Calculated properties

Crystal	Case	Theory	Remark	Result
HfO2/SiO2 on Si(001)	Si dangling bond (backed by three Si) (charge -1; 0.4 Å into the Si from the Si/SiO2 interface at the channel's lower face; nearest its centre are Si at 0.0 Å, Si at 2.4 Å and Si at 2.4 Å) in a stack	PBEsol on HSE06 geometries	atoms' shifts narrowly missed their lab check; one small model of the interface	defect-induced initial-state Si 2p core-level shift for one atom 0.0 Å from the defect center -0.91 eV; initial-state contribution to the defect-induced Si 2p binding-energy shift ΔE_B of an individual atom 2.4 Å from the defect center (algebraically lower of 2 distinct shifts at that distance) -0.51 eV; defect-induced Si 2p core-level binding energy shift (initial-state approximation, mean of 2 atoms at 2.4 Å from the defect centre, higher-valued of 2 groups there) -0.34 eV; defect-induced initial-state O 1s core-level shift for one atom 3.4 Å from the defect center -0.24 eV; initial-state O 1s BE shift due to the defect for the atom with the 3rd highest of 3 distinct values 3.5 Å from its center -0.38 eV; initial-state O 1s binding-energy shift caused by the defect (mean over 2 atoms 3.5 Å from the defect's centre, the 2nd highest in value of 3 sorts there) -0.28 eV
amorphous InGaZnO4	O atom (bonded to 2 Ga and 1 Zn; to 2 Ga and 2 Zn without the defect; 2.70 Å from the defect) at an O vacancy holding one H (charge +1; as H on metal; the missing O was bonded to 1 In and 2 Ga; nearest metals Ga at 1.9 Å, Ga at 2.1 Å, In at 2.3 Å, Zn at 2.8 Å and Zn at 3.1 Å)	LAK on r2SCAN geometries	such values missed their lab check; a learned potential made the glass; includes a lasting rearrangement of the glass	¹⁷O quadrupole coupling constant (C_Q) 4.20 MHz